Q: What does r2SCAN give for Cr3GeC2 in P63/mmc?
A: The average interband ε₂ between 800 and 2500 nm is 36.

Q: What does r2SCAN+rVV10 give for As₂RhSr₂ in C2/m?
A: The average interband ε₂ between 800 and 2500 nm is 17.

Q: What does r2SCAN give for GaMnZr in Imma?
A: The average interband ε₂ between 800 and 2500 nm is 34.

Q: What does r2SCAN give for GeMoY in Pnma?
A: The average interband ε₂ between 800 and 2500 nm is 25.

Q: What does r2SCAN give for Al₄Ir₄Sr₃ in I-43m?
A: The average interband ε₂ between 800 and 2500 nm is 37.

Task: estimate the r2SCAN result for NiSc₂Zn in P4/mmm.
Answer: average interband ε₂ between 800 and 2500 nm 23

Q: What does r2SCAN give for AuCuTi₂ in P4mm?
A: The average interband ε₂ between 800 and 2500 nm is 25.

Q: What does r2SCAN give for Ag₄As₃Ba in P4/mmm?
A: The average interband ε₂ between 800 and 2500 nm is 11.